Formula & Symmetry & Case & Theory & Result \\
\hline
PtTaNbTe6 & Cm & +3% biaxial strain in the (001) plane & r2SCAN+rVV10 & unit-cell edge length a 14.13 angstrom; b-axis lattice constant 3.694 angstrom; unit cell dimension c 11.29 angstrom; ρ 7.912 g/cm³; average distance from each atom to its closest neighbor 2.718 angstrom; smallest first-neighbour distance of tellurium 2.615 angstrom \\
La$_4$RhAg$_2$In & R-3m & - & r²SCAN & unit-cell edge length a 5.389 angstrom; unit cell dimension c 25.84 angstrom; ρ 7.580 g/cm³; average distance from each atom to its closest neighbor 3.093 angstrom; smallest first-neighbour distance of silver 3.131 angstrom; maximum distance from Ag to its first-shell neighbors 4.004 angstrom \\